Simulation summary

- near-interface H interstitial in SiO₂/Si(110), 4.4 Å inside a-SiO₂ from interface 1, coordinated by 1 O (q = +1) or 1 Si (q = -1): HISS (remark: one site in one model; one charge is only metastable; its rebonding leaves an atom further out short of a bond; the same calculation in HSE06 missed its lab check) Et − Ev (0/-1), Si -0.16 eV
- Ge on Si's site near the interface of HfO2/SiO2 on Si(001), 1.2 Å into the amorphous SiO2 from interface 2, the first interface of SiO2 with HfO2, at a site bonded to 4 O: r2SCAN (remark: one site in one model; includes a wider rearrangement of the stack; the same calculation in HSE06 missed its lab check) Et − Ev (0/-2), Si 0.38 eV
- a regular Si-Si bond with added F near the interface of Si4O5N2 on Si(001), 0.1 Å into the amorphous Si4O5N2 from interface 2: r2SCAN (remark: one site in one model; the defect moves or rebonds away from this site; includes a wider rearrangement of the stack; its depth differs with its charge; the same calculation in HSE06 missed its lab check) Et − Ev (0/-1), Si 0.47 eV
- C on Si's site with added H near the interface of Si3N4 on Si(001), 3.8 Å into the Si from interface 1: HISS (remark: one site in one model; one charge is only metastable; the same calculation in HSE06 missed its lab check) Et − Ev (+1/0), Si 1.47 eV, Et − Ev (+1/-1), Si 1.46 eV, Et − Ev (0/-1), Si 1.45 eV